First-principles data

compound; symmetry; system; theory; remark; result
Mg3CdTe4; P-43m; point defect K_i, ordered phase of the alloy; DD-RSH-CAM; "the guest may have taken a host atom's site; this charge state isn't settled"; nearest-neighbour K–Te distance, charge state -1 3.16 angstrom
2H-MoTe2; P63/mmc; K on Mo's site; DD-RSH-CAM; this charge state isn't settled; "nearest-neighbour K–Te distance, charge state 0 2.98 angstrom; K displacement from the ideal lattice site, charge state 0 0.34 angstrom; nearest-neighbour K–Te distance, charge state -1 3.01 angstrom; K displacement from the ideal lattice site, charge state -1 0.13 angstrom; nearest-neighbour K–Te distance, charge state -2 3.01 angstrom; K displacement from the ideal lattice site, charge state -2 0.05 angstrom"